Calculated properties

neutral H atom interacting with a neutral Ag atom in vacuum, energies in the center-of-mass system, collision at zero impact parameter, lowest state found by scalar-relativistic LDA (remark: not checked against measurements) -> distance of closest approach at 1000 eV 0.1943 Å, distance of closest approach at 3000 eV 0.1044 Å
elementary step *SiH₄ → *SiH₃ + *H on Si-terminated C54-TiSi₂(111) in the presence of 4.4 preadsorbed CH₃CH(CH₃)O per nm², cell cross-section 1.36 nm^2 by optB88-vdW//rev-vdW-DF2 (remark: the same calculation in rev-vdW-DF2 missed its lab check on clean surfaces' barriers; the surface itself rearranges; the layer rearranges into a lower form than its reference; an adsorbed state may be short-lived; it may split as it lands; the layer has a lower arrangement that the search missed; counts from the reactant's rearranged layer; the top may be too high, as its layer is in a higher form than the reactant's; the search may have missed a lower arrangement of the layer) -> reaction barrier measured from the adsorbed reactant 0.89 eV
tetragonal RhMg₂ [I4/mmm] by r2SCAN (remark: not checked against measurements) -> a-axis ρ₀λ figure of merit in the constant-mean-free-path approximation 14.9 ×10⁻¹⁶ Ω m², (ρ₀λ)_c, constant mean free path 10.7 ×10⁻¹⁶ Ω m², orientation-averaged ρ₀λ figure of merit in the constant-mean-free-path approximation 13.2 ×10⁻¹⁶ Ω m²
amorphous InGaZnO4, O atom (bonded to 3 In, 1 Ga and 1 Zn; 2.48 Å from the defect) at an O vacancy holding one H (charge +1; as H on metal; the missing O was bonded to 1 In, 1 Ga and 2 Zn; nearest metals Ga at 2.0 Å, Zn at 2.2 Å, Zn at 2.4 Å, In at 3.0 Å and Ga at 3.1 Å) by r2SCAN (remark: not checked against measurements; a learned potential made the glass; without the cell's charged background, about 0.2 eV higher per unit of positive charge; with the core hole its sign may differ) -> ΔEB(O 1s, initial state) with respect to the pristine-film O average -0.28 eV, ΔEB(O 1s, initial state) with respect to the same site in the defect-free cell -0.37 eV
bare Ru(0001), reaction [CHO2]* + Ru(tmm)(CO)3 → [CHO2]Ru(tmm)(CO)2* + CO (Ru(tmm)(CO)3 = tricarbonyl(trimethylenemethane)ruthenium) at a full inhibitor layer of HCOOH (bound by HCOOH → CHO2* + ½ H2; 7.6 per nm²), less one molecule per cell,, 1.57 nm² cell, gas at 10 Pa by transition-state theory on r2SCAN+rVV10 (remark: not checked against measurements; from a constrained structure, not a true saddle; with estimated vibrations) -> log10 of the frequency factor for reaction of the adsorbed molecule in s⁻¹ at 250 °C 13.1, log k (base 10, k in s⁻¹) for the surface reaction from the adsorbed state at 250 °C -13.6
cubic Cu [Fm3̄m], cleavage along a (111) plane doped with Te at Cu sites, Γ_Te = 4.52 nm⁻² (1 per 4 primitive 2D cells), cell charge q = 0, cleaved between atomic planes spaced by 2.06 Å by PBEsol on rescaled r2SCAN geometries (remark: not checked against measurements) -> relaxed W_sep (total for the two surfaces) 1.399 J/m^2
initially bare monoclinic HfO2(-111), after replacing 1.5 O per nm² by 2 F each, removal of one surface atom as HfF4(g), 1.31 nm² cell by r2SCAN+rVV10 (remark: not checked against measurements; an upper bound) -> removal energy of the most easily removed site found, with surface species providing any ligands 8.40 eV
HF-aided aqueous reaction of water with the SiGe model cluster Si(GeH₃)(OH)₂-GeH₃ that breaks the Si–Ge bond, plus 3 explicit H2O, etchant conc. 1 M, proceeding associatively on a path other than the lowest found by PBE0-D3(BJ)/SMD//B3LYP-D4 (remark: this method missed its lab check; ωB97M-V's barriers for Ge and SiGe are far above those from measured etch rates) -> activation free energy at 25 °C (largest rise from the reactants or any earlier minimum) 88.7 kJ mol⁻¹
cubic W [Pm3̄n], Hᵢ defect, at 1 bar H₂, assuming no compound formation by PBEsol on rescaled r2SCAN geometries -> log₁₀ solubility of H (H/host atomic ratio) at 100 °C -8.4, log₁₀ solubility of H (H/host atomic ratio) at 400 °C -6.1, log₁₀ solubility of H (H/host atomic ratio) at 800 °C -5.0
β-Si₃N₄(101̄0) with NH₂ and NH coverages of 4.5 and 4.5 nm⁻², etch step (*N)3Si(NH2) + HF(g) + HF(g) → (*N)2SiF(NH2) + *NH + HF(g) (HF breaking the Si-N back bond, with a second HF as the proton's relay), supercell cross-section 1.32 nm² by HSE06-D3(BJ)//r2SCAN+rVV10 (remark: r2SCAN+rVV10 missed its lab check on barriers; a higher saddle may lie on the way; a lower path may exist; the saddle covers only a later part of the step) -> relative TS energy (separated reactants = 0) 0.28 eV
clean (2 × 1) Si(001) surface, band of the Si-C stretch of CH3 bonded to Si (mixed with the wag of SiH2 bonded to C and Ge; one mode per cell) at the reacting site after the step SiH3CH3(g) → SiH2CH3* + H* (at neighbouring atoms of two dimers in one row (bare Ge and bare Ge)), supercell cross-section 2.4 nm² by rev-vdW-DF2 (remark: not checked against measurements; the product may have lower forms) -> IIR per cell (E ⊥ surface) 7.0 km/mol
molecular N₂ trapped interstitially in an amorphous In/Ga/Zn oxide, In:Ga:Zn = 1:2:1, vs. gas-phase N₂, Fermi level set to the CB edge, site by a void, relaxed structure for q = 0: N₂ molecule, zero metal coordination on each N by r2SCAN (remark: a learned potential made the glass; not checked against measurements; without dispersion; one site in one model) -> defect formation energy E^f[X^q] for q = 0 0.52 eV
a-SiO₂ (4.1 OH/nm²), band of the bend of OH bonded to Si (mixed with the Si-O stretch of OH bonded to Si; motion of the slab's own bonds; the 2nd highest in wavenumber of 4 such; one mode per cell) at the reacting site before the step O-H* + SiMe2(NMe2)2 → O-SiMe(NMe2)2* + CH4, supercell cross-section 1.5 nm² by r2SCAN+rVV10 (remark: one small patch, and a learned potential made the glass) -> share of the assigned vibration in the band 43 %
nitrogen substituting for oxygen in amorphous indium gallium zinc oxide (In:Ga:Zn = 1:1:4), at an O site with original Zn–O bond lengths of 1.94, 1.99, 2.01 and 2.02 Å by DD-PBE0 (remark: a learned potential made the glass; not checked against measurements, and a related check on crystals missed; a single hole may be bound too weakly; one site in one model; may include the glass's own relaxation; includes a lasting rearrangement of the glass) -> charge-state transition level (+/0) under the CBM 1.11 eV, charge-state transition level (+/0) referenced to the VBM 2.19 eV
gaseous GaH(OtBu)⁺, singlet, cation of: (tert-butoxo)hydridogallium by ωB97X-D3(BJ) -> net Hirshfeld charge on the Ga atom 0.86 e, Hirshfeld charge of the lone H atom attached to the central Ga atom 0.01 e, Hirshfeld charge on the tert-butoxide ligand 0.13 e
TiN(001)/m-ZrO₂(010)/TiN(001) stack with 5.5 extra O atoms per nm², added C atom (bonded to 1 N at 1.34 Å, 2 Ti at 1.94 to 2.11 Å and 1 Zr at 2.38 Å; 0.8 Å outside the electrode's outer plane) at C on O's site (0.8 Å outside the electrode's outer plane) in a stack by r2SCAN ΔSCF (remark: atoms' shifts narrowly missed their lab check; one small model of the interface; includes a wider rearrangement of the stack; atoms move off their sites; the oxide's binding energies are probably too high) -> carbon 1s photoelectron binding energy Eb below the Fermi level, calibrated to one experimental reference line 282.52 eV
RhAl(110) slab with Al/Rh termination and a CH₃CH(CH₂)CH₃ adsorbate layer, cell cross-section 1.01 nm^2 by RPBE//rev-vdW-DF2 (remark: not checked against measurements; a forced packing, past saturation) -> integral formation energy per adsorbate at 6.9 nm⁻², CH₄(g)/H₂(g) references 5.79 eV
Al(C₂H₅)F₂(a) → AlF₂(a) + C₂H₅(a), NiAl(110), Al/Ni termination by RPBE//rev-vdW-DF2 -> reaction barrier measured from the adsorbed reactant 0.90 eV, energy of the activated complex relative to the reactant in the gas phase -0.07 eV
H adatom on a freestanding h-BN monolayer by dielectric-dependent range-separated hybrid r2SCAN (remark: such values missed their lab check) -> charge-state transition level (+/0) referenced to the VBM 3.76 eV, position of the +1/0 defect transition level relative to E_vac -4.08 eV, charge-state transition level (0/−) referenced to the VBM 4.18 eV, position of the 0/-1 defect transition level relative to E_vac -3.67 eV
a free-standing (001) film of 6 cation layers cut from tetragonal (P42/nmc) Hf0.5Zr0.5O2, indexed on a 3.6 × 3.6 × 5.2 Å cell, Hf and Zr in alternate planes, 2×1 cell, bare by r2SCAN on r2SCAN+rVV10 geometries (remark: not checked against measurements) -> energy of the uncleaved crystal above the bulk monoclinic phase (space group P21/c) 113.7 meV per cation
an O vacancy with added N near the interface of amorphous SiO2 on amorphous InGaZnO4, 2.2 Å into the amorphous InGaZnO4 from interface 1 by HSE06 (remark: one site in one model; a metastable level; includes a wider rearrangement of the stack; this method missed its lab check) -> (+1/0) charge transition level above the VBM of amorphous InGaZnO₄ 1.49 eV
m-phase ZrO₂ (P21/c) with a titanium content of 6.25% of all cations, lattice-matched to the polar phase's (111) plane under -1% biaxial strain, own minimum-energy orientation, cation disorder from a single Zr₃₀Ti₂O₆₄ SQS by r2SCAN+rVV10 (remark: the monoclinic phase is strongly distorted) -> density ρ 5.729 g/cm³, effective polar optical phonon frequency 309 cm-1
gas-phase dissociative ionization e⁻ + SeMe → Se⁺ + CH3 + 2 e⁻ by r2SCAN-D4//ωB97X-D3(BJ) (remark: not checked against measurements) -> thermochemical reaction threshold ΔE(0 K) 12.40 eV
clean Si(001)-2×1, with its top layer of Ge, reaction Sn (second layer) + Ge (top layer) → Sn (top layer) + Ge (second layer) (direct exchange between the top two layers; the two bonded atoms swap places directly, with no adatom or vacancy to help), 2.36 nm² cell by RPBE//r2SCAN+rVV10 (remark: not checked against measurements; a bare dimer is flat rather than buckled in some state) -> reaction energy, E(products) − E(reactants) -0.26 eV, reaction energy to the product at the most stable site found -0.38 eV